Simulation summary

PdZrSb$_{2}$, (100) thin film, about 8 Å thick (on the ordered crystal's own axes), with As for the outermost Sb by HSE (remark: doubtful) => density of states within about 0.2 eV of the Fermi level 0.459 states/eV per atom
YNiZn$_{3}$ (001) (P2$_{1}$/m), 13.0 Å film by r²SCAN => density of states within about 0.2 eV of the Fermi level 0.618 states/eV per atom
CaPt$_{2}$In (10$\bar{1}$0) (P6$_{3}$/mmc), 3.9 Å film by GGA-PBEsol (remark: doubtful) => density of states within about 0.2 eV of the Fermi level 0.606 states/eV per atom
Ti$_{2}$TaMo$_{3}$ (11$\bar{2}$0) (P3m1), 6.8 Å film by HSE => density of states within about 0.2 eV of the Fermi level 0.739 states/eV per atom
Ti$_{2}$CrZn (110) (P4/mmm), 6.5 Å film by TM => density of states within about 0.2 eV of the Fermi level 1.468 states/eV per atom
Zr$_{6}$N$_{5}$ (110) (C2/m), 9.3 Å film by r²SCAN+SOC => density of states within about 0.2 eV of the Fermi level 0.450 states/eV per atom
Sr$_{3}$RhIn$_{3}$Sn$_{2}$ (10$\bar{1}$0) (P$\bar{6}$2m), 6.7 Å film by HSE => density of states within about 0.2 eV of the Fermi level 0.898 states/eV per atom
BaRh$_{2}$GeP (100) (I4mm), 8.0 Å film by r²SCAN+D3(BJ)-ATM+SOC => density of states within about 0.2 eV of the Fermi level 0.464 states/eV per atom
TaNb2WC4 (R3m) by HSEsol => density of states within about 0.2 eV of the Fermi level 0.291 states/eV per atom
Ba3Ni2O6 (I4/mmm), (101) surface, 11.4 Å film by BEEF-vdW => density of states within about 0.2 eV of the Fermi level 0.499 states/eV per atom, spin polarisation near the Fermi level -9.15 %, largest spin moment on one atom 1.494 μB
Zr$_{2}$CoGa (P2$_{1}$/m) by r²SCAN => density of states within about 0.2 eV of the Fermi level 0.697 states/eV per atom
MgPt$_{2}$Zn$_{2}$Ga$_{2}$ (R$\bar{3}$m) by HSE => density of states within about 0.2 eV of the Fermi level 0.200 states/eV per atom
Mg$_{2}$ScSn$_{3}$ (Cmmm) by LDA => density of states within about 0.2 eV of the Fermi level 0.468 states/eV per atom
Y$_{2}$Pd$_{6}$B (R$\bar{3}$m) by HSE12s => density of states within about 0.2 eV of the Fermi level 0.293 states/eV per atom
VWTaC$_{3}$ (11$\bar{2}$0) (P3m1), 4.6 Å film by SG4 => density of states within about 0.2 eV of the Fermi level 0.610 states/eV per atom
Sc$_{2}$O (11$\bar{2}$0) (P$\bar{3}$m1), 8.0 Å film by LDA => density of states within about 0.2 eV of the Fermi level 1.068 states/eV per atom
Zr$_{2}$FePd (P4/mmm) by r²SCAN => density of states within about 0.2 eV of the Fermi level 0.770 states/eV per atom, mean Fermi velocity 4.276 10⁵ m/s, spin polarisation near the Fermi level 0.11 %, largest spin moment on one atom 1.929 μB
iridium (P6$_{3}$/mmc) by WC => density of states within about 0.2 eV of the Fermi level 1.020 states/eV per atom, mean Fermi velocity 5.628 10⁵ m/s
SrNiAl$_{2}$ (11$\bar{2}$0) (R3m), 10.5 Å film by vdW-DF3-opt1 (remark: doubtful) => density of states within about 0.2 eV of the Fermi level 0.623 states/eV per atom
scandium monogermanide, (001) thin film, about 10 Å thick, with Y for the outermost Sc by r²SCAN-L => density of states within about 0.2 eV of the Fermi level 0.740 states/eV per atom
Ti$_{2}$Pd$_{3}$ (Cmcm) by vdW-DF2 => density of states within about 0.2 eV of the Fermi level 0.900 states/eV per atom
VCrFe$_{2}$ (110) (F$\bar{4}$3m), 4.0 Å film by r²SCAN (remark: doubtful) => density of states within about 0.2 eV of the Fermi level 0.922 states/eV per atom, spin polarisation near the Fermi level -30.88 %, largest spin moment on one atom 2.429 μB
Pd$_{6}$Sn$_{2}$Si (10$\bar{1}$0) (P$\bar{6}$2m), 6.0 Å film by r²SCAN => density of states within about 0.2 eV of the Fermi level 0.314 states/eV per atom
Ti6Sn2O (P-3m1), (0001) surface, 14.2 Å film by HSE => density of states within about 0.2 eV of the Fermi level 0.564 states/eV per atom
Ca$_{3}$RhCu (001) (Pmmn), 12.9 Å film by r²SCAN => density of states within about 0.2 eV of the Fermi level 0.373 states/eV per atom
Ti4SnBiN2 (P-6m2), (11-20) surface, 8.0 Å film by v2-sregTM => density of states within about 0.2 eV of the Fermi level 0.618 states/eV per atom
Ni$_{4}$CuSn (100) (C2/m), 11.5 Å film by vdW-DF => density of states within about 0.2 eV of the Fermi level 1.132 states/eV per atom
La$_{3}$Pt$_{2}$NiSn$_{3}$, (10$\bar{1}$0) thin film, about 13 Å thick (on the ordered crystal's own axes), with Y for the outermost La by r²SCAN => density of states within about 0.2 eV of the Fermi level 0.494 states/eV per atom
Co$_{2}$AsTe$_{2}$ (P6$_{3}$/mmc), two-dimensional structure, 2 layers by HSE03 => density of states within about 0.2 eV of the Fermi level 0.185 states/eV per atom
IrB3 (P-6m2), (11-20) surface, 8.7 Å film by SG4 => density of states within about 0.2 eV of the Fermi level 0.422 states/eV per atom
RuIr$_{3}$Co, (001) thin film, about 10 Å thick (on the ordered crystal's own axes), with Ni for the outermost Ir by r²SCAN => density of states within about 0.2 eV of the Fermi level 1.232 states/eV per atom, spin polarisation near the Fermi level 3.70 %, largest spin moment on one atom 1.917 μB
Hf$_{2}$NiGe$_{2}$ (C2/m) by SG4 => density of states within about 0.2 eV of the Fermi level 0.506 states/eV per atom